Calculated properties

[HSE06 on r2SCAN geometries] amorphous Ga₂O₃, Ga atom (neighbours O at 1.86, 1.88, 1.91, 2.02 and 2.06 Å; nearest metal Ga at 2.90 Å; 4.49 Å from the defect) at an O vacancy holding one H (charge 0; as H on metal; the missing O was bonded to 3 Ga; nearest metals Ga at 1.4 Å, Ga at 1.8 Å, Ga at 2.6 Å, Ga at 3.4 Å and Ga at 3.5 Å) (remark: not checked against measurements; a learned potential made the glass; this method's Ga and In couplings were 30 to 70% too small in two measured radicals; the isotropic part lacks core polarization; this form is never the stable one in HSE06): ⁶⁹Ga isotropic hyperfine coupling constant = 31.7 MHz, ⁶⁹Ga principal HFCC (smallest in magnitude) = 28.1 MHz, ⁶⁹Ga hyperfine principal value (intermediate in magnitude) = 28.8 MHz, principal ⁶⁹Ga HFCC (largest in magnitude) = 38.1 MHz
[HSE06 on r2SCAN geometries] a-Ga-Zn-O (cation ratio Ga:Zn = 5:1), Ga atom (neighbours O at 1.88, 1.89, 1.89 and 1.90 Å; nearest metal Ga at 2.96 Å; 2.02 Å from the defect) at an O vacancy holding one H (charge 0; as H on metal; the missing O was bonded to 3 Ga; nearest metals Ga at 1.7 Å, Ga at 1.8 Å, Ga at 2.0 Å, Ga at 3.2 Å and Ga at 3.5 Å) (remark: not checked against measurements; a learned potential made the glass; this method's Ga and In couplings were 30 to 70% too small in two measured radicals; the isotropic part lacks core polarization; this form is never the stable one in HSE06): ⁶⁹Ga isotropic hyperfine coupling constant = 522 MHz, ⁶⁹Ga principal HFCC (smallest in magnitude) = 502 MHz, ⁶⁹Ga hyperfine principal value (intermediate in magnitude) = 504 MHz, principal ⁶⁹Ga HFCC (largest in magnitude) = 561 MHz
[LAK on r2SCAN geometries] a-In-Ga-O (cation ratio In:Ga = 1:5), Ga atom (neighbours O at 1.88, 1.89, 1.97 and 2.02 Å; H at 1.68 Å; nearest metal Ga at 2.96 Å; 1.68 Å from the defect) at an O vacancy holding two H (charge +1; as two H on metals; the missing O was bonded to 1 In and 3 Ga; nearest metals Ga at 2.1 Å, Ga at 2.3 Å, In at 2.3 Å, Ga at 2.9 Å and In at 3.6 Å) (remark: a learned potential made the glass; the structure isn't a minimum in HSE06; the isotropic part lacks core polarization; this form is never the stable one in HSE06): ⁶⁹Ga isotropic hyperfine coupling constant = 28.1 MHz, ⁶⁹Ga principal HFCC (smallest in magnitude) = 23.6 MHz, ⁶⁹Ga hyperfine principal value (intermediate in magnitude) = 25.6 MHz, principal ⁶⁹Ga HFCC (largest in magnitude) = 35.0 MHz
[HSE06 on r2SCAN geometries] low-density amorphous structure of InGaZnO₄ at 5.53 grams per cubic centimetre, Ga atom (neighbours O at 1.86, 1.86 and 1.89 Å; nearest metal Zn at 3.18 Å; 1.78 Å from the defect) with the most spin in its sphere at an O vacancy (charge +1; the missing O was bonded to 2 In and 1 Ga; nearest metals Ga at 1.8 Å, In at 2.4 Å, In at 3.0 Å, Zn at 3.1 Å and In at 3.4 Å) (remark: not checked against measurements; a learned potential made the glass; it may ionize in a larger cell; this method's Ga and In couplings were 30 to 70% too small in two measured radicals; the isotropic part lacks core polarization; this form is never the stable one in HSE06): ⁶⁹Ga isotropic hyperfine coupling constant = 2448 MHz, ⁶⁹Ga principal HFCC (smallest in magnitude) = 2382 MHz, ⁶⁹Ga hyperfine principal value (intermediate in magnitude) = 2385 MHz, principal ⁶⁹Ga HFCC (largest in magnitude) = 2577 MHz
[HSE06 on r2SCAN geometries] amorphous In-Ga oxide (In:Ga = 3:1), Ga atom (neighbours O at 1.82, 1.84 and 1.84 Å; nearest metal Ga at 2.90 Å; 1.74 Å from the defect) with the most spin in its sphere at an O vacancy (charge +1; the missing O was bonded to 1 In and 2 Ga; nearest metals Ga at 1.7 Å, In at 2.1 Å, Ga at 2.1 Å, Ga at 3.2 Å and In at 3.2 Å) (remark: not checked against measurements; a learned potential made the glass; this method's Ga and In couplings were 30 to 70% too small in two measured radicals; the isotropic part lacks core polarization; this form is never the stable one in HSE06): ⁶⁹Ga isotropic hyperfine coupling constant = 1474 MHz, ⁶⁹Ga principal HFCC (smallest in magnitude) = 1405 MHz, ⁶⁹Ga hyperfine principal value (intermediate in magnitude) = 1406 MHz, principal ⁶⁹Ga HFCC (largest in magnitude) = 1612 MHz
[HSE06 on r2SCAN geometries] amorphous In-Ga-Zn oxide (In:Ga:Zn = 1:1:2), Ga atom (neighbours O at 1.81, 1.83 and 1.89 Å; nearest metal Zn at 2.72 Å; 2.3 Å from the defect) with the most spin in its sphere at an O vacancy (charge +1; the missing O was bonded to 1 In, 1 Ga and 2 Zn; nearest metals Zn at 2.2 Å, Ga at 2.3 Å, In at 2.5 Å, Zn at 2.7 Å and Zn at 2.9 Å) (remark: not checked against measurements; a learned potential made the glass; this method's Ga and In couplings were 30 to 70% too small in two measured radicals; the isotropic part lacks core polarization; this form is never the stable one in HSE06): ⁶⁹Ga isotropic hyperfine coupling constant = 1670 MHz, ⁶⁹Ga principal HFCC (smallest in magnitude) = 1601 MHz, ⁶⁹Ga hyperfine principal value (intermediate in magnitude) = 1603 MHz, principal ⁶⁹Ga HFCC (largest in magnitude) = 1806 MHz
[DFT-r2SCAN] amorphous In-Ga-Zn-O (In:Ga:Zn = 1:4:1), Ga atom (neighbours O at 1.83, 1.85, 1.85 and 1.86 Å; nearest metal Ga at 3.12 Å; 4.41 Å from the defect) at an O vacancy (charge +1; the missing O was bonded to 1 In and 2 Ga; nearest metals Ga at 1.7 Å, Ga at 2.2 Å, In at 2.5 Å, Ga at 3.1 Å and Ga at 3.4 Å) (remark: not checked against measurements; a learned potential made the glass; this method's Ga and In couplings were 30 to 70% too small in two measured radicals; the isotropic part lacks core polarization; this form is never the stable one in HSE06): ⁶⁹Ga isotropic hyperfine coupling constant = 57.0 MHz, ⁶⁹Ga principal HFCC (smallest in magnitude) = 53.7 MHz, ⁶⁹Ga hyperfine principal value (intermediate in magnitude) = 54.1 MHz, principal ⁶⁹Ga HFCC (largest in magnitude) = 63.0 MHz
[HSE06 on r2SCAN geometries] amorphous In-Ga-Zn-O (In:Ga:Zn = 2:1:2), Ga atom (neighbours O at 1.91, 1.93, 2.03 and 2.04 Å; H at 1.75 Å; nearest metal In at 2.95 Å; 1.58 Å from the defect) at an O vacancy holding one H (charge 0; as H on metal; the missing O was bonded to 2 In and 1 Ga; nearest metals Ga at 1.6 Å, In at 1.8 Å, In at 3.2 Å, Ga at 3.2 Å and Zn at 3.5 Å) (remark: not checked against measurements; a learned potential made the glass; this method's Ga and In couplings were 30 to 70% too small in two measured radicals; the isotropic part lacks core polarization; this form is never the stable one in HSE06): ⁶⁹Ga isotropic hyperfine coupling constant = -50.0 MHz, ⁶⁹Ga principal HFCC (smallest in magnitude) = -24.0 MHz, ⁶⁹Ga hyperfine principal value (intermediate in magnitude) = -63.0 MHz, principal ⁶⁹Ga HFCC (largest in magnitude) = -64.0 MHz
[DFT-r2SCAN] amorphous Ga-Zn oxide (Ga:Zn = 2:1), Ga atom (neighbours O at 1.86, 1.89, 1.95, 1.95 and 1.99 Å; nearest metal Ga at 2.81 Å; 4.81 Å from the defect) at an O vacancy (charge +1; the missing O was bonded to 2 Ga and 1 Zn; nearest metals Zn at 1.9 Å, Ga at 2.1 Å, Ga at 2.3 Å, Ga at 3.5 Å and Zn at 3.8 Å) (remark: not checked against measurements; a learned potential made the glass; this method's Ga and In couplings were 30 to 70% too small in two measured radicals; the isotropic part lacks core polarization; this form is never the stable one in HSE06): ⁶⁹Ga isotropic hyperfine coupling constant = 40.5 MHz, ⁶⁹Ga principal HFCC (smallest in magnitude) = 38.0 MHz, ⁶⁹Ga hyperfine principal value (intermediate in magnitude) = 38.3 MHz, principal ⁶⁹Ga HFCC (largest in magnitude) = 45.1 MHz
[HSE06 on r2SCAN geometries] a-Ga-Zn-O (cation ratio Ga:Zn = 1:1), Ga atom (neighbours O at 1.85, 1.87 and 1.90 Å; nearest metal Zn at 2.98 Å; 1.88 Å from the defect) with the most spin in its sphere at an O vacancy (charge +1; the missing O was bonded to 3 Ga; nearest metals Ga at 1.9 Å, Ga at 2.3 Å, Zn at 2.8 Å, Ga at 3.0 Å and Zn at 3.4 Å) (remark: not checked against measurements; a learned potential made the glass; this method's Ga and In couplings were 30 to 70% too small in two measured radicals; the isotropic part lacks core polarization; this form is never the stable one in HSE06): ⁶⁹Ga isotropic hyperfine coupling constant = 2891 MHz, ⁶⁹Ga principal HFCC (smallest in magnitude) = 2814 MHz, ⁶⁹Ga hyperfine principal value (intermediate in magnitude) = 2815 MHz, principal ⁶⁹Ga HFCC (largest in magnitude) = 3044 MHz
[LAK on r2SCAN geometries] amorphous In-Ga-Zn-O (In:Ga:Zn = 1:3:2), Ga atom (neighbours O at 1.80, 1.81, 1.89 and 1.89 Å; nearest metal Ga at 3.09 Å; 2.49 Å from the defect) at interstitial H (charge 0; as H on metal; nearest metals Zn at 1.9 Å, Zn at 2.5 Å, Ga at 2.5 Å, Zn at 2.7 Å and Ga at 3.0 Å) (remark: a learned potential made the glass; the structure isn't a minimum in HSE06; the isotropic part lacks core polarization; this form is never the stable one in HSE06): ⁶⁹Ga isotropic hyperfine coupling constant = -49.3 MHz, ⁶⁹Ga principal HFCC (smallest in magnitude) = -48.1 MHz, ⁶⁹Ga hyperfine principal value (intermediate in magnitude) = -49.2 MHz, principal ⁶⁹Ga HFCC (largest in magnitude) = -50.7 MHz
[LAK on r2SCAN geometries] a-In-Ga-O (cation ratio In:Ga = 1:2), Ga atom (neighbours O at 1.85, 1.86 and 1.89 Å; nearest metal Ga at 2.99 Å; 1.91 Å from the defect) with the most spin in its sphere at an O vacancy (charge +1; the missing O was bonded to 3 Ga; nearest metals Ga at 1.9 Å, Ga at 2.0 Å, Ga at 2.5 Å, In at 3.2 Å and Ga at 3.3 Å) (remark: not checked against measurements; a learned potential made the glass; it may ionize in a larger cell; the isotropic part lacks core polarization; this form is never the stable one in HSE06): ⁶⁹Ga isotropic hyperfine coupling constant = 2871 MHz, ⁶⁹Ga principal HFCC (smallest in magnitude) = 2798 MHz, ⁶⁹Ga hyperfine principal value (intermediate in magnitude) = 2799 MHz, principal ⁶⁹Ga HFCC (largest in magnitude) = 3017 MHz
[HSE06 on r2SCAN geometries] amorphous In-Ga-Zn-O (In:Ga:Zn = 1:2:1), Ga atom (neighbours O at 1.79, 1.80 and 1.86 Å; nearest metal Ga at 3.03 Å; 2.61 Å from the defect) at an O vacancy holding one H (charge 0; as H on metal; the missing O was bonded to 1 In and 2 Ga; nearest metals Ga at 1.9 Å, In at 2.1 Å, Ga at 2.6 Å, Zn at 2.7 Å and In at 3.3 Å) (remark: not checked against measurements; a learned potential made the glass; this method's Ga and In couplings were 30 to 70% too small in two measured radicals; the isotropic part lacks core polarization; this form is never the stable one in HSE06): ⁶⁹Ga isotropic hyperfine coupling constant = 571 MHz, ⁶⁹Ga principal HFCC (smallest in magnitude) = 528 MHz, ⁶⁹Ga hyperfine principal value (intermediate in magnitude) = 529 MHz, principal ⁶⁹Ga HFCC (largest in magnitude) = 655 MHz
[DFT-r2SCAN] a-In-Ga-O (cation ratio In:Ga = 1:1), Ga atom (neighbours O at 1.81, 1.83 and 1.83 Å; nearest metal Ga at 2.73 Å; 1.77 Å from the defect) at an O vacancy (charge +1; the missing O was bonded to 1 In and 2 Ga; nearest metals Ga at 1.7 Å, Ga at 1.8 Å, In at 2.5 Å, In at 3.5 Å and In at 3.8 Å) (remark: not checked against measurements; a learned potential made the glass; this method's Ga and In couplings were 30 to 70% too small in two measured radicals; the isotropic part lacks core polarization; this form is never the stable one in HSE06): ⁶⁹Ga isotropic hyperfine coupling constant = 516 MHz, ⁶⁹Ga principal HFCC (smallest in magnitude) = 464 MHz, ⁶⁹Ga hyperfine principal value (intermediate in magnitude) = 470 MHz, principal ⁶⁹Ga HFCC (largest in magnitude) = 615 MHz
[DFT-r2SCAN] amorphous In-Ga-Zn-O (In:Ga:Zn = 1:3:6), Ga atom (neighbours O at 1.81, 1.85, 1.90 and 1.92 Å; nearest metal In at 2.91 Å; 2.73 Å from the defect) at interstitial H (charge 0; as H on metal; nearest metals Zn at 1.8 Å, Zn at 2.4 Å, Ga at 2.7 Å, Ga at 2.8 Å and In at 3.3 Å) (remark: a learned potential made the glass; the structure isn't a minimum in HSE06; this method's Ga and In couplings were 30 to 70% too small in two measured radicals; the isotropic part lacks core polarization; this form is never the stable one in HSE06): ⁶⁹Ga isotropic hyperfine coupling constant = -22.1 MHz, ⁶⁹Ga principal HFCC (smallest in magnitude) = -21.6 MHz, ⁶⁹Ga hyperfine principal value (intermediate in magnitude) = -22.0 MHz, principal ⁶⁹Ga HFCC (largest in magnitude) = -22.6 MHz
[LAK on r2SCAN geometries] amorphous In-Ga-Zn-O (In:Ga:Zn = 3:1:1), Ga atom (neighbours O at 1.83, 1.83 and 1.92 Å; nearest metal In at 3.05 Å; 1.63 Å from the defect) with the most spin in its sphere at an O vacancy (charge +1; the missing O was bonded to 2 In, 1 Ga and 1 Zn; nearest metals Ga at 1.6 Å, In at 2.2 Å, In at 2.3 Å, Zn at 2.6 Å and Ga at 3.2 Å) (remark: not checked against measurements; a learned potential made the glass; the structure isn't a minimum in HSE06; it may ionize in a larger cell; the isotropic part lacks core polarization; this form is never the stable one in HSE06): ⁶⁹Ga isotropic hyperfine coupling constant = 2351 MHz, ⁶⁹Ga principal HFCC (smallest in magnitude) = 2280 MHz, ⁶⁹Ga hyperfine principal value (intermediate in magnitude) = 2283 MHz, principal ⁶⁹Ga HFCC (largest in magnitude) = 2490 MHz